First-principles data

With r²SCAN+rVV10 on rescaled r²SCAN geometries, we obtain for C at a vacancy trap on the Ni sublattice of Ni2Al3 intermetallic in No. 164 (remark: not checked against measurements) a log10 of the vacancy concentration per host atom required to trap 50% of the C at 100 °C of -15.7, a log10 of the vacancy concentration per host atom required to trap 50% of the C at 400 °C of -8.6 and a log10 of the vacancy concentration per host atom required to trap 50% of the C at 800 °C of -5.4.
With r²SCAN+rVV10 on rescaled r²SCAN geometries, we obtain for C at a vacancy trap on the W sublattice of tungsten mononitride in No. 221 (remark: not checked against measurements) a log10 of the vacancy concentration per host atom required to trap 50% of the C at 100 °C of -15.4, a log10 of the vacancy concentration per host atom required to trap 50% of the C at 400 °C of -9.0 and a log10 of the vacancy concentration per host atom required to trap 50% of the C at 800 °C of -6.0.
With PBEsol on rescaled r²SCAN geometries, we obtain for C at a vacancy trap on the N sublattice of molybdenum mononitride in No. 62 (remark: not checked against measurements) a log10 of the vacancy concentration per host atom required to trap 50% of the C at 100 °C of -61.5, a log10 of the vacancy concentration per host atom required to trap 50% of the C at 400 °C of -34.0 and a log10 of the vacancy concentration per host atom required to trap 50% of the C at 800 °C of -21.2.
With r2SCAN, we obtain for C trapped at a vacancy of Si in RhSi in Pnma (remark: not checked against measurements) a log10 of the vacancy concentration per host atom required to trap 50% of the C at 100 °C of -29.0, a log10 of the vacancy concentration per host atom required to trap 50% of the C at 400 °C of -16.3 and a log10 of the vacancy concentration per host atom required to trap 50% of the C at 800 °C of -10.5.